Q: What does dynamics in feram give for rhombohedral perovskite caesium germanium iodide (kelvin: 350)?
A: The Curie temperature from feram simulations is 452 K and the polarisation at 350 K from feram molecular dynamics is 25.9 μC cm⁻².